Simulation summary

formula; symmetry; method; E_form [eV/atom]
orthorhombic SrSnZnSb₂; Cmc2₁; HSE06; -0.5